First-principles data

formula	space group	case	theory	remark	result
MnPd8	I4/mmm, #139	magnetic moments reversed on every other (101) plane	HSE12s	-	near-Fermi-level density of states (DOS, window half-width ≈ 0.4 eV) 0.475 states/eV per atom; spin polarization near EF -57.31 %; maximum local spin moment 4.628 Bohr magnetons
TaNb5C6	R32, #155	biaxially strained by -1% in the (0001) plane	r2SCAN	-	near-Fermi-level density of states (DOS, window half-width ≈ 0.4 eV) 0.399 states/eV per atom; strain energy 4.683 meV per atom; mean in-plane normal stress in the tension-positive convention -5.748 GPa
In4Sn4Bi3Sb	P-43m, #215	at p = 2 GPa	MS2	doubtful	near-Fermi-level density of states (DOS, window half-width ≈ 0.4 eV) 0.335 states/eV per atom
Pt3ZrTeSe7	P3m1, #156	at p = 2 GPa	r²SCAN+rVV10	-	near-Fermi-level density of states (DOS, window half-width ≈ 0.4 eV) 0.271 states/eV per atom
Fe7Rh3PdNi3	P4mm, #99	lattice parameters set to Fe7Co3PdNi3 values	PBEsol	-	near-Fermi-level density of states (DOS, window half-width ≈ 0.4 eV) 1.118 states/eV per atom; spin polarization near EF -13.82 %; maximum local spin moment 2.693 Bohr magnetons
TaNb2MoS8	Pmm2	+0.5% uniaxial strain along [100]	GFN1-xTB (tight binding)	doubtful: the cells may differ in a second way, such as a distortion that only some of them made, so their differences needn't come from the stated change	near-Fermi-level density of states (DOS, window half-width ≈ 0.4 eV) 0.740 states/eV per atom; uniaxial normal stress (compression negative) 1.283 GPa
HfAlNbN3	P-3m1, #164	P-3m1 configuration, 33% heteroatomic pairs	HSE06	-	near-Fermi-level density of states (DOS, window half-width ≈ 0.4 eV) 0.212 states/eV per atom
CaAgZnSi2	C2, #5	-	r²SCAN+SOC	-	near-Fermi-level density of states (DOS, window half-width ≈ 0.4 eV) 0.197 states/eV per atom; ΔE vs. I-4m2 order -2.115 meV per atom